Calculated properties

Within DFT-r2SCAN, NiSbO4 (I41md) is found to have a G of 94 GPa and a Young's modulus of 243 GPa.
Within r2SCAN+rVV10, Mg₃GeTe (R3̄m, no. 166) is found to have a bulk modulus B of 31 GPa.
BeSi₄O₉ (C2, no. 5) was studied in a search for surface states (r2SCAN) (remark: may differ on a face or cut of like energy), where its theoretical energy range of the band gap covered by surface states equals 0.61 eV, its theoretical extent of occupied surface states into the band gap equals 0.25 eV and its theoretical extent of unoccupied surface states into the band gap equals 0.36 eV.
Within DFT-HSE06, Li₅Ga₁₁Sb₆SiSe₁₂ (P1, no. 1) is found to have a theoretical direct band gap of 1.82 eV.